Calculated properties

Crystal & Symmetry & Functional & Harmonic mean of the directional hole effective masses [m0] & Hill-averaged shear modulus G$_{H}$ [GPa] & Modulus of elasticity (Hill average) [GPa] & Largest normal-mode wavenumber at the simulation cell's Brillouin-zone center [cm⁻¹] & ν (Hill average) & Polycrystalline P-wave velocity [km/s] \\
\hline
Cl$_{4}$In$_{2}$Mg & C2/m, #12 & PBEsol & 1.179 & 7.63 & 18.95 & 286.2 & 0.242 & 2.488 \\